Computed values

InGaZnO4 quenched into the amorphous state at 270 K ps⁻¹, In atom (bonded to 6 O; 2.63 Å from the defect) at interstitial H (charge +1; as a hydroxyl; nearest metals Ga at 2.4 Å, In at 2.6 Å, In at 2.8 Å, Zn at 2.9 Å and Ga at 3.1 Å)
functional: LAK on r2SCAN geometries
remark: such values missed their lab check, which had only other elements; a learned potential made the glass
¹¹⁵In NQCC (C_Q): 232 MHz